We ran r²SCAN+rVV10 with HSE06 band edges on a native La interstitial (La(i)) in rhombohedral potassium lanthanum sulfide (KLaS2) (space group R-3m, #166) (remark: further charges may be stable) and found that its number of singly occupied orbitals in the +3 charge state is 0.00, its number of singly occupied orbitals in the +2 charge state is 1 and its number of singly occupied orbitals in the -1 charge state is 0.00.